Simulation summary

DD-PBE0 on HSE06 geometries gives interstitial oxygen paired with titanium on the zirconium site (Oᵢ–Ti_Zr) in monoclinic zirconia (charge +1, spin 1/2, about C1 symmetry, nucleus: Zr with 8 O at 2.05 to 2.78 Å, 2.78 Å from the atom with the most spin) (remark: the isotropic part is numerically unsure by about 3 MHz; the isotropic part lacks core polarization) an isotropic ⁹¹Zr HFCC of -3.34 MHz.

rev-vdW-DF2 predicts that H₂O* on Si-precovered Ni-terminated δ-Ni₂Si(100) (cell axes ordered b < a < c, 15.3 Si per nm²) (lateral cell area: 1.05 nm²) has a net Bader charge of the adsorbate of -0.04 e, a Δφ on adsorption of -0.30 eV and a top harmonic vibrational frequency of the adsorbed species of 3580 1/cm.

transition-state theory on HSE06-D3(BJ)//r²SCAN+rVV10 with a ωB97M-V cluster correction predicts that the etch step (*NH)(*O)2SiF + HCl(g) → (*NH)(*O)SiClF + *OH (HCl breaking the Si-O back bond; NH in place of one of the site's O neighbours) on hydroxylated α-cristobalite SiO₂(101) (4.9 OH/nm², single silanols) (1.63 nm² slab model) (remark: r2SCAN+rVV10 missed its lab check on barriers) has a log10 of the reaction rate per free site in s⁻¹ from the gas phase at 1 Torr and 25 °C of -19.9, a log10 of the reaction rate per free site in s⁻¹ from the gas phase at 1 Torr and 250 °C of -10.4, a log10 of the reaction rate per free site in s⁻¹ from the gas phase at 1 Torr and 600 °C of -5.2, a log base 10 of the per-second reaction rate constant of the adsorbed species at 25 °C of -15.3, a log base 10 of the per-second reaction rate constant of the adsorbed species at 250 °C of -3.5 and a log base 10 of the per-second reaction rate constant of the adsorbed species at 600 °C of 2.7.

rev-vdW-DF2 gives Zn(C2H5)2 adsorbed on Ru(0001) precovered with 9.8 O per nm² (1.02 nm² cell) (remark: it may split as it lands) a nearest surface Ru distance from adsorbate H of 1.99 Å, a longest Zn–C bond in the adsorbed species of 2.01 Å and a longest C-C bond length in the adsorbate of 1.53 Å.

r²SCAN+rVV10 gives an isolated Ir adatom on monolayer-H-covered diamond(111), one H bonded to each top C atom a shortest distance to an H atom at the transition state of the lowest-barrier hop of 1.63 Å, a height above the topmost atom of the clean surface at the saddle point of the lowest-barrier hop of 0.74 Å, a Bader charge at the transition state of the lowest-barrier hop of 0.34 e and an adatom spin moment magnitude (Hirshfeld) at the lowest-barrier hopping saddle point of 0.93 μ_B.

hybrid DFT (HSE06) gives zirconium on the hafnium site (Zr_Hf) in HfO₂ (hafnium oxide) (Pca2₁, No. 29) (charge -1, spin 1/2, about C1 symmetry, nucleus: Hf with 7 O at 2.06 to 2.22 Å, 3.51 Å from the atom with the most spin) (remark: hardly checked against measurements for such a metal; the electron may be partly the host's own; the isotropic part lacks core polarization) a hafnium-177 hyperfine interaction tensor eigenvalue closest to zero of 23.4 MHz, a ¹⁷⁷Hf A-tensor eigenvalue of intermediate magnitude of 25.2 MHz and a hafnium-177 hyperfine interaction tensor eigenvalue farthest from zero of 25.9 MHz.

ωB97M-V without VV10//ωB97X-D3(BJ) predicts that gaseous Co(CO)2(NO)(SMe2) (name: dicarbonyl(dimethyl sulfide)(nitrosyl)cobalt) (remark: not checked against measurements; spin-contaminated) has an isotropic static electronic polarizability of 18.3 Å³.

RPBE on rescaled r²SCAN geometries gives a freestanding 0.71 nm thick membrane with (110) surface orientation, made of Al₃Zr (zirconium trialuminide) (I4/mmm, No. 139) (D0_23, 5 layers, both faces aluminum-terminated) (remark: this method missed its lab check on elements' work functions) a work function Φ of 3.99 eV.